Computed values

## Pb5Zr4TiO15 (Cm)
r²SCAN results
conduction-band density-of-states effective mass: 2.2 mₑ
effective density of states at the conduction band edge at room temperature: 8.4e+19 cm^-3
ΔE to next CB: 0.24 eV
hole effective mass mh*: 1.0 mₑ
DOS effective mass m*_DOS (holes): 1.3 mₑ
effective valence band density of states (300 K): 3.6e+19 cm^-3